Calculations on a substitutional Cd impurity at the Au site in Ag₂Au in Immm (1/9 substitution) with r2SCAN+SOC yield a density of electronic states g(E) within roughly 0.4 eV on either side of the Fermi level of 0.288 states/eV per atom. Calculations on a neutral Ge-site vacancy (site 5 of 5) in ordered Sn₀.₂₅Ge₀.₆₂₅Si₀.₁₂₅ in Pm (supercell of 32 atoms) with DFT (LDA) yield a density of electronic states g(E) within roughly 0.4 eV on either side of the Fermi level of 0.216 states/eV per atom. Calculations on ordered CdSn₀.₅Ge₀.₅As₂ in P4̄2m with vdW-DF3-opt1 yield a density of electronic states g(E) within roughly 0.4 eV on either side of the Fermi level of 0.218 states/eV per atom. With MN12-L, we obtain for WP2 in Cmc21 a density of electronic states g(E) within roughly 0.4 eV on either side of the Fermi level of 0.174 states/eV per atom.